DFT results

With PBEsol, we obtain for Rb2MgCdAs2 (space group P-4m2) a B_0 of 25 GPa.

With r2SCAN+rVV10, we obtain for TlCdFI₂ (space group P2₁/m) (remark: doubtful: it relaxed to a cell whose proportions differ from the given one's by over 8%) a B_0 of 11 GPa.

Calculations on K₄PtP₂S₈ (space group P-1) with MACE-MPA-0+D3(BJ) (machine-learned potential) yield a B_0 of 20 GPa.

With r2SCAN, we obtain for Tl₂In₂Br₅Cl (space group P1) a B_0 of 15 GPa.

With PET-OMAD-S (machine-learned potential), we obtain for InSiCN (space group P3m1) a B_0 of 169 GPa.

Calculations on Pb4SnSe2Te3 (space group R3m) with GFN1-xTB (tight binding) yield a B_0 of 99 GPa.

Calculations on CsLiCdF₆ (space group P312) with PET-MAD-S 1.6 (machine-learned potential) yield a B_0 of 24 GPa.

With PET-OMAD-S (machine-learned potential), we obtain for LaPdPb (space group P63mc) a B_0 of 68 GPa.

Calculations on Pb₃SSe₂ (space group P-3m1) with LDA yield a B_0 of 60 GPa.

With PBEsol, we obtain for Sc₂PbZrO₆ (space group R3) a B_0 of 151 GPa.

With PET-OMAD-S (machine-learned potential), we obtain for Zr₃Pd₄Bi₃As (space group I222) a B_0 of 100 GPa.

Calculations on BaSrSb₂O₄Cl₂ (space group Amm2) with GAM yield a B_0 of 41 GPa.

Calculations on ZrCoZn (space group Cmcm) with HSE06 yield a B_0 of 149 GPa.

With PBEsol, we obtain for Bi₂AsN (space group P4/mmm) a B_0 of 88 GPa.

Calculations on ordered InP₀.₇₅Sb₀.₂₅ (space group Amm2) with PET-MAD-S 1.6+D3(BJ) (machine-learned potential) yield a B_0 of 60 GPa.

Calculations on Hf₄PbGeAs₆ (space group I-42m) with MACE-MPA-0 (machine-learned potential) yield a B_0 of 113 GPa.

With HSE06, we obtain for MoCu₆Zn (space group P4/mmm) a B_0 of 140 GPa.

Calculations on YScCTe (space group P-3m1) with PBEsol yield a B_0 of 100 GPa.

With PBEsol, we obtain for Al₂SiSe (space group I-42d) a B_0 of 63 GPa.

Calculations on Mg2AgHg3 (space group R-3m) with PBEsol yield a B_0 of 64 GPa.

With PBEsol, we obtain for NaLaAuSb (space group F-43m) a B_0 of 54 GPa.

With PET-OMat-S (machine-learned potential), we obtain for ScInAl₂N₄ (space group C2/m) a B_0 of 199 GPa.

With MACE-MPA-0 (machine-learned potential), we obtain for HfNb₃O₆ (space group R-3) a B_0 of 132 GPa.

Calculations on MgMn₂HgTe₄ (space group Pm) with PET-OMat-S (machine-learned potential) (remark: not the ground state) yield a B_0 of 36 GPa.